Calculated properties

- antimony pentoxide in Cmmm: DFT-r2SCAN shear modulus 85.1 GPa, elastic modulus 222 GPa, Poisson's ratio (μ) 0.31, crystal density 5.67 g/cm3, K 188 GPa, universal anisotropy index A^U 3.9 [measured: Sb2O5 (C2/c): density = 6.7 g/cm³]